ScBi2FeO6 (R3) by PBEsol+U (remark: doubtful) → electron effective mass 3.00 m₀
BaCu3Ga4 (P4/mmm) by DFT (PBE) → D(E) averaged from about 0.2 eV below to about 0.2 eV above E_F 0.450 states/eV per atom
Ba2RuNbO6 (P4/mmm), +1.6% biaxial strain parallel to (110) by DFT (PBE) → lattice parameter a 4.110 Å, unit-cell parameter c 8.225 Å, density 6.751 g/cc, mean nearest-neighbour distance 2.186 Å, minimum distance from O to its nearest neighbors 1.991 Å, maximum distance from O to its first-shell neighbors 2.122 Å
ordered CaTi0.5Zr0.5O3 (P4/mcc) by SevenNet-l3i5 (machine-learned potential) → cell volume per atom 13 Å3/atom